{"compound": "tetragonal Au2BrNa3", "space_group": "P4/mmm, #123", "method": "MACE-MPA-0 (machine-learned potential)", "energy of formation [eV per atom]": -0.69}
{"compound": "ZrMo2N", "space_group": "P4/nmm", "method": "r2SCAN", "resistivity at 300 K [μΩ cm]": 24.5}
{"compound": "Ag6TeSe6", "space_group": "R-3m", "method": "PBEsol", "density of states within about 0.4 eV of the Fermi level [states/eV per atom]": 0.433}
{"compound": "monoclinic Ga4SSe2Te", "space_group": "Pm, #6", "method": "PET-MAD-S 1.6+D3(BJ) (machine-learned potential)", "energy of formation [eV per atom]": -0.64}
{"compound": "orthorhombic LaNaSSe2Sr", "space_group": "Cmcm, #63", "method": "B1WC", "calculated band gap [eV]": 2.64}
{"compound": "cubic Ba2GaNbO6", "space_group": "Fm-3m, #225", "method": "PBEsol", "volume [Å³ per atom]": 12.9}
{"compound": "Ba4SrAu2S7O", "space_group": "Cm", "method": "r2SCAN", "density [g/cm³]": 5.306, "mean distance to the nearest neighbour [Å]": 2.516, "lattice constant a [Å]": 12.81, "lattice constant b [Å]": 9.614, "lattice constant c [Å]": 8.103, "β of the conventional cell [°]": 127.1}
{"compound": "tetragonal AuTiZr2", "space_group": "P4/mmm, #123", "method": "r2SCAN", "lowest optical phonon at the zone centre (negative if imaginary) [cm⁻¹]": 88.95}